crystal & symmetry & system & functional & remark & ω_max(Γ) [cm^-1] \\
\hline
Ba2GaAl & R3m & - & PET-OMat-S (machine-learned potential) & without LO-TO splitting & 264 \\
C4H6Cl10Si4 & P-1 & at 4 GPa & r2SCAN+D3(BJ) & without LO-TO splitting & 3107 \\
K6Na6BiAs3 & Cm & - & PET-MAD-S 1.6 (machine-learned potential) & without LO-TO splitting & 189 \\
NbAu & P4/mmm & - & GGA-PBEsol & without LO-TO splitting & 189 \\
Cr2GaN & R3m & - & MACE-MPA-0 (machine-learned potential) & without LO-TO splitting & 453 \\
K2CaH4 & I4/mmm & - & SevenNet-0 (machine-learned potential) & without LO-TO splitting & 1356 \\
Hg3ZnS3Te & Pm & - & MACE-MPA-0 (machine-learned potential) & without LO-TO splitting & 251 \\
ZrOs2Sn & Fm-3m & - & DFT-LDA & without LO-TO splitting & 207 \\
Cd2Mg5S4Se3 & R3m & - & PET-OMat-S (machine-learned potential) & without LO-TO splitting & 371 \\
UWN4 & P4/mmm & (001) in-plane biaxial strain of +0.5% & SevenNet-l3i5 (machine-learned potential) & without LO-TO splitting & 644 \\
Pd6Mg2B & Fm-3m & - & MACE-MPA-0 (machine-learned potential) & without LO-TO splitting & 511 \\
Hg2TeS & P4/mmm & - & DFT-LDA & without LO-TO splitting & 183 \\
C52H32N6 & P-1 & at a pressure of 1 GPa & rVV10 & without LO-TO splitting & 3177 \\
AgCuSe2 & P2_1/c & - & MACE-MPA-0 (machine-learned potential) & without LO-TO splitting & 230 \\
CdHg3STe3 & Amm2 & - & N12 & without LO-TO splitting & 212 \\
Cr2In2C & P63/mmc & - & PET-OMat-S (machine-learned potential) & without LO-TO splitting & 615 \\